DFT results

Formula, Symmetry, Case, Method, Remark, Result
As2O6S, No. 18, -, r2SCAN+rVV10, -, incompressibility 29 GPa
Fe(SeO3)F, P21/c, -, r2SCAN+U, -, "mean free path at which the normalized cumulative κ_ph reaches 0.5 at 300 K in r²SCAN+U BTE calculations 45.9 nm; Γ_4ph/Γ_total of heat-carrying phonons at 300 K (r2SCAN+U, BTE) 10.3 %"
CoPSc2, No. 38, -, r2SCAN, -, V/N 17 Å^3/atom
double perovskite Ba2InO6Sb, -, -, "r2SCAN, harmonic", -, maximum phonon frequency (r2SCAN) 750 cm⁻¹; minimum r2SCAN phonon frequency at cell-doubling zone-boundary points (negative if imaginary) 90 cm⁻¹; r2SCAN ratio of the top to the bottom of the first phonon gap (1 if gapless) 1.1; r²SCAN-calculated wavenumber of the octahedral tilting phonon (negative when imaginary) 59.4 cm⁻¹
N4Ti3W, No. 221, -, r2SCAN, -, magnetic moment per atom 0.0 μB/atom
zincblende CdS, -, -, r2SCAN's bands fitted to HSE06's (with spin-orbit coupling), -, bandgap of the input band structure (HSE06 with SOC) 2.09 eV
MgMnTe2, No. 122, temperature: 300, r2SCAN, -, "4-phonon to total scattering rate ratio for heat-carrying modes (phonon BTE, r2SCAN, 300 K) 27.4 %; thermal-conductivity-weighted median phonon mean free path at 300 K from r2SCAN BTE calculations 304.5 nm"
In2O6Te, No. 150, -, DD-r2SCANH with spin-orbit coupling, -, calculated electronic band gap 4.4 eV
Co3Ni8, No. 12, (31-2) surface plane, r2SCAN, -, γ_surf 2.2 J/m²
Sc5Te8, No. 12, -, "the Boltzmann equation for a metal (on r2SCAN's electron-phonon coupling, with PBEsol's spin-orbit correction)", -, "r2SCAN electron mean free path at 300 K, including any spin-orbit correction 8.8 nm; resistivity due to electron-phonon scattering at 300 K 67.29 μΩ-cm; r2SCAN resistivity of a square wire of width 8 nm at 300 K, including any spin-orbit correction 109.8 μΩ-cm; Drude relaxation time at 300 K (r2SCAN, with any spin-orbit correction) 20.7 fs; ratio of worst-direction to best-direction resistivity in r2SCAN, after any SOC correction 2.18; r2SCAN electron-phonon resistivity at 300 K in the lowest-resistivity direction, including any SOC correction 55.05 μΩ-cm"
Ba2O16Zr7, No. 148, -, r2SCAN+rVV10, -, max. AOFM for longitudinal acoustic waves 0.39 10⁻¹⁵ s³/kg; max. Brillouin FOM (n⁷p²/ρv) 28.9 10⁻⁹ m² s/kg; dn_avg/dP 0.25 10⁻³ per GPa; highest photoelastic stress coefficient 5.01 per TPa
Y12Ni6Cd, Im-3, (100) surface, r2SCAN, -, γ_surf 1.2 J/m²
AlInLi2Te4, No. 82, -, Boltzmann equation in r2SCAN+rVV10, -, "proportion of κ_L due to wave-like phonon tunnelling at 300 K (Boltzmann equation, r2SCAN) 1.22 %; lattice thermal conductivity anisotropy ratio κ_max/κ_min at 300 K (BTE, r2SCAN) 1.34; r2SCAN BTE phonon thermal conductivity κ_ph in the direction of poorest heat conduction at 300 K 3.98 W m⁻¹ K⁻¹; mean ratio of phonon line width to phonon frequency at 300 K (DFT-BTE, r2SCAN) 1.18 %; orientation-averaged phonon thermal conductivity at 300 K from r²SCAN Boltzmann transport calculations 4.43 W m⁻¹ K⁻¹"
O6ScV2, No. 2, -, r2SCAN+U, -, D_calc 4.00 g/cm3; formation energy with respect to competing phases 59 meV/atom
HfRhRuSc, No. 216, -, r2SCAN, -, D_calc 10.64 g/cm3; atomisation energy per atom 6.46 eV/atom; N(E_F) 0.264 per eV per atom
O7Si2SrZr, No. 14, -, r2SCAN, -, D_calc 3.91 g/cm3; formation energy with respect to competing phases 9 meV/atom; atomisation energy per atom 6.68 eV/atom
IrTeY4, No. 62, -, G0W0 from r2SCAN, -, τ_e at 2 eV (G₀W₀) 3.79 fs; G0W0 electron inelastic mean free path at 2 eV 0.7 nm; G0W0 electron inelastic mean free path at 5 eV 0.2 nm; inelastic lifetime τ of 2 eV holes in the G0W0 approximation 4.9 fs; inelastic mean free path (IMFP) of 2 eV holes from G₀W₀ 1.3 nm
AuPt6Zn5, No. 71, -, r2SCAN, -, incompressibility 198 GPa
HfNbP, No. 189, -, r2SCAN, -, ΔE_f -1.0 eV/atom
InPSZn, No. 160, -, strained cells' stresses (r2SCAN+rVV10), -, longitudinal modulus C_L as entered in AMSET 114 GPa
Ag2AlBSe4, I-4, -, "G0W0 from r2SCAN, with spin-orbit coupling where it matters, at 300 K", -, "m*_DOS (electrons, G0W0) 0.16 m_e"
AlHfMo, No. 38, (100) surface plane, r2SCAN, -, γ_surf 2.1 J/m²
AsCuGa2Se2, No. 119, "temperature: 300, mass of: Se, mass: 127.6", "Boltzmann equation in r2SCAN, with Se's mass set to 127.6", -, "κ_l,avg (300 K, BTE, r2SCAN, mass of one element modified) 9.67 W m⁻¹ K⁻¹; r2SCAN Boltzmann-transport lattice thermal conductivity κ_l along the best-conducting direction at 300 K after mass substitution on one element 11.26 W m⁻¹ K⁻¹; lattice thermal conductivity along the least conductive direction at 300 K (BTE, r2SCAN, one element's atomic mass modified) 6.49 W m⁻¹ K⁻¹; ratio of maximum to minimum directional lattice thermal conductivity at 300 K from the Boltzmann transport equation with r2SCAN and an altered atomic mass for one element 1.74; direction-averaged κ_L at 300 K without isotope scattering (r2SCAN phonon BTE, modified atomic mass for one element) 9.92 W m⁻¹ K⁻¹; average phonon linewidth-to-frequency ratio at 300 K from the r2SCAN Boltzmann transport equation with the mass of one element modified 1.09 %"
BaCuScTe3, No. 63, -, r2SCAN+rVV10, -, shear modulus G 26 GPa; Young's modulus of elasticity 65 GPa
P3W2, No. 12, -, "r2SCAN, for the best-conducting or the mean polarisation", above a zero of ε1 at 1.05 eV that is too damped to count, first plasmon energy E_p (best-conducting or mean polarisation) 23.16 eV
sanmartinite (O4WZn), -, -, "the Bethe-Salpeter equation (on r2SCAN's bands, from G0W0's gap)", -, calculated lowest dipole-allowed excitonic transition energy (using the G_0W_0 gap) 4.03 eV
Hf3Rh, I-42m, -, PBEsol, -, ΔE_f -0.4 eV/atom
MoO4Sn, No. 109, -, "HSEsol, of the electrons alone, at long wavelengths", -, birefringence δ 0.250; index of refraction (n) 2.629
CaCu4P2, R-3m, -, r2SCAN, -, incompressibility 101 GPa
ZrMoGe, Pnma, -, r2SCAN, -, ΔE_f -0.7 eV/atom
GaNaO8W2, No. 13, -, "r2SCAN with the gap of HSE06, with independent particles", -, largest principal value of the long-wavelength refractive index n_∞ 2.10; single-oscillator energy E_0 8.4 eV
Sr3ZnON2, P4/mmm, -, DD-r2SCANH with spin-orbit coupling, -, "smallest vertical gap relative to the band gap E_g, both from DD-r2SCANH 0.09 eV"